First-principles data

crystal  symmetry  case  functional  calculated E_g [eV]
Sn2Zn4SeTe5  P3m1  -  r²SCAN  0.00
Ta3Nb3Ir2  R32  -  PBEsol+DMFT  0.00
Zn4MgSeTe4  Imm2, #44  -2.4% strain applied along the [001] axis  HSE  2.27
BaCsF3  R3c, #161  -  HSE  7.65
CsAsN2  Fd-3m, #227  -  N12-SX  1.55
VSTe  R-3m  -  rev-vdW-DF2  0.00
IrTi5  P4/mmm, #123  -  HISS+SOC  0.00
Ga5InP5As  P3m1, #156  -  HSE  1.75